Computed values

Compound	Symmetry	System	Theory	Remark	¹⁷O A-tensor eigenvalue of smallest magnitude [MHz]	¹⁷O principal hyperfine coupling constant (middle by magnitude) [MHz]	¹⁷O HFC principal value Aii (greatest in magnitude) [MHz]	A_iso^core(¹⁷O) [MHz]
alpha-quartz SiO2	P3221	vanadium-for-Si substitution, charge -1, spin 1, about C2 symmetry, nucleus: O with 2 Si at 1.60 to 1.63 Å, 4.1 Å from the atom with the most spin, mean of 2 alike	HSE06	-	-0.34	-0.38	-0.94	0.02
baddeleyite-type HfO2	-	N_{O}–N_{O}, charge +3, spin 1/2, on the O site with 3 Hf at a mean 2.08 Å and the O site with 3 Hf at a mean 2.08 Å, about C1 symmetry, nucleus: O with 4 Hf at 2.03 to 2.32 Å, 3.59 Å from the atom with the most spin	HSE06	-	-1.48	-1.74	-6.47	1.23
HfZrO4	Pc	La on Hf's site, polar orthorhombic phase, Hf and Zr in alternate (001) planes, charge 0, spin 1/2, about C1 symmetry, nucleus: O with 1 Hf at 2.02 Å, 1 Zr at 2.15 Å, 1 O at 2.28 Å and 1 La at 2.51 Å, 2.28 Å from the atom with the most spin	HSE06	a lower, rearranged state exists; the defect's images may have set the spin's place	14.5	15.8	-175	54.5
InGaZnO4	P2/m	Tc dopant on a Ga site, Ga and Zn ordered in rows, charge +3, spin 1/2, about Cs symmetry, nucleus: O with 1 Tc at 1.78 Å and 2 Zn at 2.12 Å, 1.78 Å from the atom with the most spin	HSE06	-	13.3	13.8	-60.8	18.4
α-Al2O3	R-3c	C on O's site next to N on O's site, charge +2, spin 1/2, about C1 symmetry, nucleus: O with 4 Al at 1.84 to 1.96 Å, 2.64 Å from the atom with the most spin	HSE06	-	-6.80	-6.95	-19.7	3.13